{"compound": "Mo2S8TiW", "space_group": "P-6m2", "method": "r²SCAN", "density of states within about 0.4 eV of the Fermi level [states/eV per atom]": 0.137}
{"compound": "IrO4V", "space_group": "Cmmm", "method": "PBEsol+SOC", "density of states within about 0.4 eV of the Fermi level [states/eV per atom]": 0.546, "largest spin moment on one atom [μB]": 0.767, "largest orbital moment on one atom, in size [μB]": 0.041}